Computed values

WC gives Tl₂LaRbI₆ (R3) (remark: without LO-TO splitting) a highest optical phonon frequency at Γ of 133 cm^-1.
r²SCAN+SOC predicts that Sc2TiGa (P4/mmm) has a heat of formation of -0.29 eV per atom.
PET-MAD-S 1.6 (machine-learned potential) gives Li2TlAsS4 (I-42m) a heat of formation of -0.79 eV per atom.
Tersoff (force field) predicts that Ge₃Si₂ (R3̄m) (+4.5% biaxial strain in the (0001) plane) has a lowest zone-center optical phonon frequency (negative if imaginary) of 63.70 cm^-1.
r2SCAN predicts that SnAlV₆ (Amm2) has a density of states N(E) averaged over approximately EF ± 0.2 eV of 0.780 states/eV per atom.
vdW-DF-cx gives BiIn₄Sb₃ (I4mm) (remark: doubtful: it relaxed to a cell whose proportions differ from the given one's by over 8%) a density of states N(E) averaged over approximately EF ± 0.2 eV of 0.320 states/eV per atom.
mBEEF gives K2NiF4-type barium orthostannate (-0.5% uniaxial strain along [001]) a calculated direct gap Eg,dir of 3.718 eV.
revTPSS gives hafnium diphosphide (P4/nmm) a density of states N(E) averaged over approximately EF ± 0.2 eV of 0.312 states/eV per atom.